HSE06 run on Cu3(PO4)F3 (R3) finished: computed band gap = 4.0 eV
r2SCAN run on intermetallic La8Y2Mg (C2/m) finished: volume = 36 Å³/atom
r2SCAN+rVV10 shifted to the HSE06 gap run on C12H9BrN2 (P-1) finished: refractive index at long wavelengths = 2.07, electronic permittivity = 4.29, refractive index at 589 nm = 2.76, birefringence at long wavelengths = 0.881, birefringence at 589 nm = 1.948, onset of direct absorption at 1 per μm = 2.07 eV
r2SCAN+rVV10 run on intermetallic Sr3Pt2Bi3 (Cmcm) finished: interband ε2 (3 eV) = 12, interband ε2 (5 eV) = 7.7
HSE06 run on KCs3OBr2 (Immm) finished: computed band gap = 1.8 eV
r2SCAN+rVV10 run on indium(II) sulfide (Immm) finished: energy above hull = 21 meV/atom, cohesive energy = 3.55 eV/atom, density = 4.70 g/cm³; vs experiment: InS (Pnnm): density 5.18 g/cm³
r2SCAN run on tantalum ruthenium silicide (TaRu3Si2) (P4/mmm) finished: states at the Fermi level per eV per atom of its element (Ta 5d) = 1.32, states at the Fermi level per eV per atom of its element (Ru 4d) = 0.45, states at the Fermi level per eV per atom of its element (Si 3p) = 0.11
r2SCAN run on WPd2Au (R-3m) finished: colour CIELAB (L*) = 81, colour CIELAB (a*) = 2, colour CIELAB (b*) = 1, colour CIELAB (C*) = 3